PBE+rVV10L run on diarsenic triselenide (As₂Se₃) [C2/m, No. 12], two-dimensional crystal, 2 layers finished: CBM depth below vacuum = 4.45 eV
PBEsol run on delta′-dititanium nitride [I4₁/amd, No. 141], oxygen incorporated on the nitrogen sublattice (O_{N}), 1 in 10 finished: density of electronic states g(E) within roughly 0.4 eV on either side of the Fermi level = 0.476 states/eV per atom
PET-OMAD-S (machine-learned potential) run on (1 0 0) GeO₄Si surface [Pmn2₁, No. 31], 4.2 Å film finished: surface formation energy = 2.31 J/m^2
r2SCAN run on magnesium titanium trioxide (MgTiO₃) [C2/m, No. 12] finished: lattice parameter a = 11.17 Å, b = 2.945 Å, c = 6.560 Å